## ordered AlP0.5As0.5 (P3m1), ε_biax = -1% in the (0001) plane
HSE06@PBE results
calculated energy gap: 1.88 eV